Calculated properties

crystal & symmetry & functional & result \\
\hline
C24H26Cl2CoN4O16 & P-1 & r²SCAN+rVV10 & effective density of valence states at 300 K 3e+20 per cm³; distance to the next valence band of its spin 0.28 eV; distance to the valence top of the other spin 0.46 eV \\
C$_7$H$_6$CoN$_4$ & C2/c & r²SCAN+rVV10 & effective density of valence states at 300 K 8.8e+20 per cm³; distance to the next valence band of its spin 0.35 eV \\
MoO$_7$P$_2$ & Pa-3 & r²SCAN+U & effective density of valence states at 300 K 1.5e+21 per cm³; distance to the next valence band of its spin 0.00 eV; distance to the valence top of the other spin 1.62 eV \\
KCaTiCl6 & C2/c & r²SCAN+U+rVV10 & effective density of valence states at 300 K 4.2e+20 per cm³; distance to the next valence band of its spin 0.00 eV; distance to the valence top of the other spin 1.82 eV \\
Br$_6$RbTi$_2$ & C2/m & r²SCAN+U+rVV10 & effective density of valence states at 300 K 3.7e+20 per cm³; distance to the next valence band of its spin 0.44 eV; distance to the valence top of the other spin 2.07 eV \\
K3CeU2S6 & C2/m & r²SCAN+rVV10 & effective density of valence states at 300 K 3.6e+20 per cm³; distance to the next valence band of its spin 0.00 eV; distance to the valence top of the other spin 2.72 eV \\
NaS$_8$V$_5$ & Cm & DFT-r2SCAN & effective density of valence states at 300 K 1e+20 per cm³; distance to the next valence band of its spin 0.02 eV; distance to the valence top of the other spin 0.03 eV \\
AmBr$_6$Rb$_2$ & C2/m & r²SCAN+rVV10 & effective density of valence states at 300 K 5.5e+19 per cm³; distance to the next valence band of its spin 0.20 eV; distance to the valence top of the other spin 0.37 eV \\